DFT results

SiO2/4H-SiC stack with (0001) and (000-1) interfaces (model 2), C atom (bonded to 1 H at 1.08 Å and 3 Si at 2.00 to 2.01 Å; 0.5 Å into the amorphous SiO2 from the interface at the Si face (0001) of 4H-SiC) in a stack by DFT-HSE06 (remark: one small model of the interface) => carbon partial atomic charge (IAO scheme, ground state) -0.77 e